Simulation summary

Formula  Space group  Case  Theory  Remark  Result
interstitial O near the a-ZrO2/a-Al2O3 interface  -  2.7 Å into the amorphous ZrO2 from interface 1, bonded to 1 Al + 1 O at charge +2, bonded to 3 Al at charge -2, Fermi level at the VBM of amorphous ZrO2, against O2 molecules  HISS  one site in one model; the defect moves or rebonds away from this site; not checked against measurements  formation energy (charge 0) 0.81 eV
otherwise clean InP(111)A 2×2 surface  -  reaction Cl* + H* → HCl(g) (recombinative desorption) at two bonded surface atoms (In-Cl and P-H), 1.80 nm² cell  ωB97M-V//r²SCAN+rVV10  not checked against measurements  reaction energy (to the separated products) 1.47 eV; reaction energy (to the adsorbed products, before desorption) 1.13 eV; desorption energy of the gaseous product 0.34 eV
clean anatase-TiO2(101) slab  -  O atom (bonded to H and C; donating an H bond to O) of intact adsorbed CF3COOH, coverage 0.86 per nm²  r²SCAN on r²SCAN+rVV10 geometries  -  Bader charge of O (ground state) -1.21 e; Bader charge of O (with the core hole, counting its charge) -0.70 e; adsorbate's gain of Bader electrons with the core hole (which overstates the charge transfer) 0.19
Sn-substituted Σ7 (321)[-111] symmetric tilt GB of fcc Au  -  one Sn atom per 0.32 nm² of boundary, pulled along its normal at 0 K with the lateral lattice held, 44-site bicrystal 5.1 Å across at its narrowest with boundaries 12 Å apart  r2SCAN  not checked against measurements  change in the ideal tensile strength from the clean boundary's -23.0 %
AlTi  P4/mmm, #123  diffusion of interstitial He  PBEsol on rescaled r²SCAN geometries  not checked against measurements; run without spin, though r2SCAN would give the crystal moments  migration barrier for diffusion in three dimensions (without zero-point energy) 0.28 eV; migration barrier for diffusion in three dimensions (with zero-point energy from r2SCAN) 0.25 eV
AlN  -  O-Ga pair (O_N–Ga_Al), charge -1, C1 but nearly Cs symmetry  PBEsol at r²SCAN's lattice  -  mean distance from O to 3 Al neighbours (for the defect's O) 1.810 Å
Si(110) with a single hydrogen atom chemisorbed on each first-layer silicon atom  -  etch step (*Si)(*SiH)2Si(NH2) + H2O(g) → (*Si)(*SiH)Si(NH2)(OH) + *SiH2 (H2O breaking the Si-Si chain bond), 1.25 nm² cell  r²SCAN+rVV10  -  Si-O distance at the transition state (a bond that the reaction forms) 1.88 Å; Si-H distance at the transition state (a bond that the reaction forms) 1.70 Å; O-H distance at the transition state (a bond that the reaction breaks) 1.39 Å; Si-Si distance at the transition state (a bond that the reaction breaks) 2.73 Å; lower bound on the transition state's imaginary frequency 978 cm-1
F/SiO2(101) (α-cristobalite, F coverage 4.9 nm⁻²)  -  one impact of a neutral 25 eV Ar atom, incident along the normal, on a line that passes 0.67 Å from F 0.9 Å above the top and 1.21 Å from Si 0.6 Å below the top, slab at 0 K  r²SCAN molecular dynamics  one trajectory, not a mean  greatest depth of the Ar (below the host's highest atom, negative above it) -0.54 Å; closest approach of the projectile to any F atom 1.59 Å; closest approach of the projectile to any O atom 2.12 Å; closest approach of the projectile to any Si atom 2.26 Å; greatest recoil energy of any of the slab's Si atoms 7.38 eV; greatest recoil energy of any of the slab's O atoms 4.91 eV
amorphous Ga2O3  -  Ga atom (bonded to 6 O; 2.61 Å from the defect) at interstitial H (charge -1; as a hydroxyl; nearest metals Ga at 2.5 Å, Ga at 2.6 Å, Ga at 2.9 Å, Ga at 3.2 Å and Ga at 3.2 Å)  HSE06 on r²SCAN geometries  such values missed their lab check; a learned potential made the glass; it may ionize in a larger cell; metals trap two of the electrons  quadrupole coupling C_Q of ⁷¹Ga -10.5 MHz
near-interfacial oxygen vacancy in the HfO2/Ge(001) system  -  0.4 Å into the amorphous HfO2 from interface 1, the upper (001) face of Ge against HfO2, at a site bonded to 2 Ge + 1 Hf  HISS  one site in one model; a metastable level in HSE06; a nearby site is lower; a lower state of another sort isn't counted; includes a wider rearrangement of the stack; the carrier is trapped on other atoms nearby; a lower structure may be missing; a broken-symmetry spin state; the same calculation in HSE06 missed its lab check  transition level above valence band of Ge (+2/+1) 0.13 eV
Co  P63/mmc, #194  close-packed steps, alternately of type A and type B, between (0001) terraces, unreconstructed, one layer high  LDA on rescaled PBEsol geometries  not checked against measurements; not resolved from the numerical error  step-step repulsion coefficient A (in an energy per length of A/w² for terraces of width w) 15 meV Å
metathesis reaction VOCl3 + AlI3 → VOCl2I + AlClI2 in the gas phase  -  -  ωB97X-D3(BJ)  -  V-Cl distance (reacting bond in the first reactant) 2.12 Å; V-Cl Mayer bond order (reacting bond in the first reactant) 1.12; Hirshfeld charge on the V in the first reactant 0.45 e; Al-I distance (reacting bond in the second reactant) 2.43 Å; Al-I Mayer bond order (reacting bond in the second reactant) 1.29; Hirshfeld charge on the Al in the second reactant 0.35 e
clean p(2×2)-reconstructed Ge(100) surface with asymmetric dimers  -  band of the rock of CH3 bonded to N (the 3rd highest in wavenumber of 4 such; one mode per cell) at the reacting site after the step SiMe3(NMe2) → SiMe3* + NMe2*, 1.3 nm² cell  rev-vdW-DF2  not checked against measurements; the product may have lower forms  infrared intensity (per cell, field normal to the surface) 0.0 km/mol
amorphous multicomponent oxide with In, Ga and Zn cations in a mole ratio of 2:1:2  -  defect-free  HSE06 on r²SCAN geometries  such values missed their lab check; a learned potential made the glass  mean size of the quadrupole coupling C_Q of ¹⁷O (mean over 7 quenched samples) 3.40 MHz; mean size of the quadrupole coupling C_Q of ¹⁷O (lowest of 7 quenched samples) 3.18 MHz; mean size of the quadrupole coupling C_Q of ¹⁷O (highest of 7 quenched samples) 3.58 MHz; scatter (1σ) of the mean size of the quadrupole coupling C_Q of ¹⁷O (over 7 quenched samples) 0.15 MHz; mean size of the quadrupole coupling C_Q of ⁶⁷Zn (mean over 7 quenched samples) 21.3 MHz; mean size of the quadrupole coupling C_Q of ⁶⁷Zn (lowest of 7 quenched samples) 19.2 MHz
A-La2O3  -  Zr-Al pair (Zr_La–Al_La), charge 0, spin 1/2, about Cs symmetry, nucleus: O with 1 Al at 1.78 Å, 1 Zr at 2.34 Å and 2 La at 2.51 Å, 2.34 Å from the atom with the most spin  PBEsol on HSE06 geometries  this charge is never the stable one  isotropic ¹⁷O hyperfine coupling a -10.4 MHz; axial ¹⁷O hyperfine coupling b (A∥ = a + 2b) -2.19 MHz; quadrupole coupling eQVzz/h of ¹⁷O -1.47 MHz; net spin on the atom (in its Voronoi cell) 0.049 electrons
Hf(MeCp)2(CH3) adsorbed on Si-terminated HfSi(210) (axes b < c < a)  -  -  rev-vdW-DF2  this method missed its lab check  formation energy (against Hf(s), CH4(g) and H2(g)) 9.65 eV
Ge_3≡Ge• with added OH near the interface of GeO2 on Ge(001)  -  1.5 Å into the Ge from interface 2  r2SCAN  one site in one model; this method missed its lab check  O-H bond length (charge state 0) 0.986 Å; harmonic O-H stretch wavenumber (charge state 0) 3247 cm-1; anharmonic O-H stretch wavenumber (charge state 0) 2900 cm-1; harmonic O-D stretch wavenumber (charge state 0) 2364 cm-1; anharmonic O-D stretch wavenumber (charge state 0) 2183 cm-1
SiOₓ glass (x = 1.75, simulated as Si40O70)  -  reaction Si-O + H2 → Si-H + H-O of one molecule with one Si-O bond, lowest found in a search over such bonds  rev-vdW-DF2 on r²SCAN+rVV10 geometries  barely checked against measurements; the glass is a bond-switching model; probably about 0.2 eV too low, to judge by coupled cluster on molecules  transition-state energy (relative to the free gas and the empty glass) 1.84 eV
amorphous multicomponent oxide with In, Ga and Zn cations in a mole ratio of 2:1:3  -  O atom (bonded to 3 In; 3.21 Å from the defect) at an O vacancy (charge 0; the missing O was bonded to 2 In and 2 Zn; nearest metals In at 1.6 Å, Zn at 1.8 Å, In at 2.3 Å, Zn at 2.5 Å and Zn at 3.4 Å)  HSE06 on r²SCAN geometries  such values missed their lab check; a learned potential made the glass  quadrupole coupling C_Q of ¹⁷O 5.01 MHz
amorphous In-Ga-Zn oxide (In:Ga:Zn = 1:3:6)  -  Ga atom (bonded to 4 O; 3.20 Å from the defect) at an O vacancy holding two H (charge +2; as one H on metal and a hydroxyl; the missing O was bonded to 4 Zn; nearest metals Zn at 1.8 Å, Zn at 2.1 Å, Zn at 2.7 Å, Zn at 2.9 Å and Ga at 3.5 Å)  r2SCAN  such values missed their lab check; a learned potential made the glass  quadrupole coupling C_Q of ⁷¹Ga -15.9 MHz; field-gradient asymmetry η 0.51
N2H4* dissociation to 2 NH2* on the Mo(110) surface covered with 1.7 C6H6 per nm²  -  1.75 nm² cell  rev-vdW-DF2  this method missed its lab check on clean surfaces' barriers  activation barrier from the adsorbed reactant 0.21 eV; reverse activation barrier from the separately adsorbed products 3.04 eV
amorphous In-Zn oxide (In:Zn = 1:3)  -  12 non-hydroxyl O atoms (those within 4 Å of the defect) at interstitial H (charge +1; as a hydroxyl; nearest metals Zn at 2.4 Å, Zn at 2.4 Å, Zn at 2.6 Å, In at 2.6 Å and In at 2.9 Å)  r2SCAN  not checked against measurements; a learned potential made the glass; without the cell's charged background, about 0.2 eV higher per unit of positive charge  mean initial-state O 1s binding-energy shift (relative to the same atoms without the defect) 0.11 eV
CHCHCCH(O)CH2CH2CCH* dissociation to CHCHCCH(O)CH2CH2CC* + H* at the (100) surface of rhodium  -  -  r²SCAN+rVV10//rev-vdW-DF2  not checked against measurements  reaction energy (each species adsorbed separately) -0.13 eV
bare, unpassivated (001) surface of the monoclinic polymorph of HfO2  -  surface Hf atom (bonded to 4 O, and to Cl of the adsorbate; 0.8 Å below the adsorbate-free surface's top heavy atom) beside intact adsorbed AlMe2Cl, coverage 0.95 per nm²  r²SCAN on r²SCAN+rVV10 geometries  the surface is metastable, as it has a lower form; a bond of the surface opens  Bader charge of Hf (ground state) 2.51 e; Bader charge of Hf (with the core hole, counting its charge) 2.63 e
amorphous In-Ga-Zn oxide (In:Ga:Zn = 3:2:1)  -  O atom (bonded to 3 In and 1 Zn; 3.87 Å from the defect) at an O vacancy holding one H (charge -1; as H on metal; the missing O was bonded to 2 In, 1 Ga and 1 Zn; nearest metals Ga at 1.6 Å, In at 2.1 Å, In at 2.2 Å, Zn at 2.9 Å and Zn at 3.0 Å)  r2SCAN  such values missed their lab check; a learned potential made the glass; it may ionize in a larger cell; metals trap two of the electrons, and in HSE06 such forms are almost never as stable as charge +1  quadrupole coupling C_Q of ¹⁷O 5.24 MHz; field-gradient asymmetry η 0.20
wurtzite CdSe  -  Pd replacing Cd (Pd_Cd), with the pure elements as reservoirs  rev-vdW-DF2 with HSE06 band edges  not checked against measurements  formation energy with Fermi level in mid gap 2.19 eV; most stable charge with Fermi level in mid gap 0.00 e
amorphous Ga-Zn oxide (Ga:Zn = 5:1)  -  O atom (bonded to 3 Ga at 1.81 to 2.03 Å), defect-free, quenched sample 4  LAK on r²SCAN geometries  such values missed their lab check; a learned potential made the glass  quadrupole coupling C_Q of ¹⁷O 4.91 MHz
H interstitial defect in amorphous SnO2  -  156-atom sample no. 6, Fermi level at the conduction band minimum, against ½H2  DD-PBE0  a learned potential made the glass; the activation energy is too high, to judge by measurements on In-Ga-Zn oxides  lowest formation energy plus long-range migration barrier (charge +1) -0.20 eV
cubic O3Y2  Ia-3, #206  Fe replacing Y (Fe_Y), on the Y site with 6 O neighbours at a mean 2.28 Å, net spin 5 μB at charge 0 and 4 μB at charge -1  DD-r²SCAN  such values missed their lab check  relaxation energy (charge 0, from the geometry of charge -1) 1.33 eV; Huang Rhys factor (charge 0, from the geometry of charge -1) 24; effective phonon energy (charge 0, along the 0/-1 configuration coordinate) 51 meV; relaxation energy (charge -1, from the geometry of charge 0) 1.31 eV; Huang Rhys factor (charge -1, from the geometry of charge 0) 26; effective phonon energy (charge -1, along the 0/-1 configuration coordinate) 45 meV
tetragonal (P42/nmc) HfO2 with Se on 1.56% of the anion sites  -  stress-free, Hf32O63Se cell  LDA  not checked against measurements; the tetragonal cell is distorted, and is tetragonal only on average  calculated band gap (counting any defect levels) 3.2 eV
organosilicate glass (SiCOH) with 25% of the bridging O atoms replaced by CH2 (Si32C16O48H32 supercell)  -  reaction Si-O + CH3OH → Si-OCH3 + H-O of one molecule with one Si-O bond, at the bond with the lowest transition state found  r²SCAN on r²SCAN+rVV10 geometries  barely checked against measurements; the glass is a bond-switching model; probably about 0.2 eV too low, to judge by coupled cluster on molecules  activation barrier (from the molecule's lowest state beside the bond) 1.37 eV
third transition state in the aqueous cleavage of the Zr-O bond of Zr(OH)2F-OZr(OH)3 (a cluster model of ZrO2) by H2O2, with the O-O bond of H2O2 kept intact  -  3 further explicit waters, etchant at 1 mol/L, a path on which the metal first binds the new group; at this point: H transfer  B3LYP-D4/C-PCM  -  Zr-O distance (bond to the leaving group) 1.993 Å; magnitude of the imaginary frequency 647 cm-1